According to r2SCAN, Sc8Zr4In [C2/m] has an electrons per atom (filled shells, In 5p) of 2.6 and a band centre from the Fermi level (filled shells, In 5p) of -2.17 eV.